Computed values

compound & symmetry & theory & V/N [Å³/atom] \\
\hline
triclinic Mg₄ZnSSe₄ & P1 & SevenNet-l3i5 (machine-learned potential) & 25.5 \\